BiSbSeTe2, 2D form, double layer, interlayer rotation 180°, Te at the Sb top site / PBE+D3(BJ) (remark: doubtful) / ionisation energy 4.9 eV
PtSe2 (platinum diselenide), 2D form, bilayer, parallel stacking, Se over Pt / GGA-PBE / ionisation energy 5.0 eV